Simulation summary

According to r2SCAN+D4, an upper bound, Bi₂Ge₄Se₇ (Cm) has a depth of the polar well of 15.2 meV per atom and a barrier to reversing the polarisation of 15.2 meV per atom.
According to r2SCAN, an upper bound, Li₆Mg₂Ta₅Sb₅O₃₀ (P1) has a depth of the polar well of 1.4 meV per atom and a barrier to reversing the polarisation of 12.3 meV per atom.
According to r2SCAN+U, an upper bound, MnTiO₃-II has a depth of the polar well of 40.3 meV per atom and a barrier to reversing the polarisation of 40.3 meV per atom.
At the optB86b-vdW, an upper bound level, Cu₂In₂SnS₅ (P1) shows a depth of the polar well of 12.4 meV per atom and a barrier to reversing the polarisation of 78.9 meV per atom.
According to r2SCAN+U, an upper bound, WMo7O24 (R3) has a depth of the polar well of 78.2 meV per atom and a barrier to reversing the polarisation of 78.2 meV per atom.
At the r2SCAN+U, an upper bound level, MgMn₂F₆ (R3) shows a depth of the polar well of 127.2 meV per atom and a barrier to reversing the polarisation of 127.2 meV per atom.
According to r2SCAN+D4, an upper bound, Bi₂Se₂Cl₇ (P4/n) has a depth of the polar well of 0.0 meV per atom and a barrier to reversing the polarisation of 0.0 meV per atom.
At the r2SCAN+U, an upper bound level, LiMnF₃ (Pnma) shows a depth of the polar well of 0.0 meV per atom and a barrier to reversing the polarisation of 0.0 meV per atom.
At the r2SCAN+U, an upper bound level, NbVO₅ (Cc) shows a depth of the polar well of 8.5 meV per atom and a barrier to reversing the polarisation of 8.5 meV per atom.
At the r2SCAN, an upper bound level, Bi₄MoTeO₁₂ (P2₁) shows a depth of the polar well of 3.1 meV per atom and a barrier to reversing the polarisation of 3.1 meV per atom.
According to r2SCAN, an upper bound, MgZnO2 (P3m1) has a depth of the polar well of 5.3 meV per atom and a barrier to reversing the polarisation of 24.8 meV per atom.
At the r2SCAN+rVV10, an upper bound level, TlSe-type TlInSe₂ shows a depth of the polar well of 0.0 meV per atom and a barrier to reversing the polarisation of 0.0 meV per atom.
At the r2SCAN+rVV10, an upper bound level, InSbSi₂Se₆ (P3̄1c) shows a depth of the polar well of 0.0 meV per atom and a barrier to reversing the polarisation of 0.0 meV per atom.
At the r2SCAN, an upper bound level, Bi₈WMo₂TeO₂₄ (P2₁) shows a depth of the polar well of 6.7 meV per atom and a barrier to reversing the polarisation of 19.4 meV per atom.
At the LDA, an upper bound level, Sb2O3 (Iba2) shows a depth of the polar well of 92.6 meV per atom and a barrier to reversing the polarisation of 92.6 meV per atom.
At the r2SCAN, an upper bound level, Cs₅BiMo₄O₁₆ (C2/c) shows a depth of the polar well of 0.0 meV per atom and a barrier to reversing the polarisation of 0.0 meV per atom.
At the r2SCAN, an upper bound level, KBiTi₂O₆ (P4mm) shows a depth of the polar well of 63.6 meV per atom and a barrier to reversing the polarisation of 63.6 meV per atom.
According to r2SCAN, an upper bound, K₃Bi₃Ti₄V₂O₁₈ (P2) has a depth of the polar well of 61.7 meV per atom and a barrier to reversing the polarisation of 61.7 meV per atom.
According to r2SCAN+U, an upper bound, WMoO6 (Pc) has a depth of the polar well of -11.4 meV per atom and a barrier to reversing the polarisation of 45.1 meV per atom.
According to r2SCAN+U, an upper bound, MnF2 (Pca21) has a depth of the polar well of -4.2 meV per atom and a barrier to reversing the polarisation of 3.1 meV per atom.
According to r2SCAN, an upper bound, Zn₃FeTi₄O₁₂ (R3) has a depth of the polar well of 59.8 meV per atom and a barrier to reversing the polarisation of 360.0 meV per atom.
At the r2SCAN, an upper bound level, LiGaTi₂O₆ (R3) shows a depth of the polar well of 37.2 meV per atom and a barrier to reversing the polarisation of 70.2 meV per atom.
At the r2SCAN, an upper bound level, ZnTiO₃ (C2/m) shows a depth of the polar well of 0.0 meV per atom and a barrier to reversing the polarisation of 0.0 meV per atom.
According to r2SCAN+U, an upper bound, La₂FeInO₆ (C2/m) has a depth of the polar well of 0.0 meV per atom and a barrier to reversing the polarisation of 0.0 meV per atom.
At the r2SCAN+U, an upper bound level, LiNbO3-type FeInO₃ shows a depth of the polar well of 93.1 meV per atom and a barrier to reversing the polarisation of 93.1 meV per atom.